Calculated properties

## thermal (non-plasma) ALD of MoSi2 on the Mo/Si-terminated tetragonal MoSi2(110) surface, MoCl4 first, then Si2H6, doses: 10 Pa for 2 s then 100 Pa for 10 s, with 5 s purges
a mean-field microkinetic model on rev-vdW-DF2 (worse than guessing on published processes) results
remark: this model missed its lab check; self-limited growth; the amount may depend on the film's assumed reach
net Mo growth per cycle (300 °C): 17 atoms/nm²
net Si growth per cycle (300 °C): 35 atoms/nm²
net Mo growth per cycle (400 °C): 26 atoms/nm²
net Si growth per cycle (400 °C): 52 atoms/nm²

## thermal atomic layer deposition of Mo5Si3 from MoOCl4 followed by Si2H6 on the Si-terminated Mo5Si3(110) surface, doses: 10 Pa for 2 s then 100 Pa for 10 s, with 5 s purges
a mean-field microkinetic model on optB88-vdW//rev-vdW-DF2 (worse than guessing on published processes) results
remark: this model missed its lab check; saturation is unsure, as dense layers rebuild the surface; no growth of Mo5Si3, with solid SiO2 favoured; that may be false, as this functional puts deposition too far uphill
net Mo growth per cycle (400 °C): 0.00 atoms/nm²
net Si growth per cycle (400 °C): 0.00 atoms/nm²

## three-step thermal ALD of Mo on Mo(111) with the pulse sequence MoCp(C3H5)(CO)2–O3–H2, doses: 10 Pa for 2 s then 100 Pa for 10 s then 100 Pa for 10 s, with 5 s purges
a mean-field microkinetic model on RPBE//rev-vdW-DF2 (worse than guessing on published processes) results
remark: this model missed its lab check; the precursor already loosens a ligand as it lands; the model has no sink for the precursor's carbon, so any that stays limits growth; saturation is unsure, as dense layers rebuild the surface; self-limited growth; the outcome rests on a by-product's vapour pressure, which is very unsure
net Mo growth per cycle (300 °C): 2.6 atoms/nm²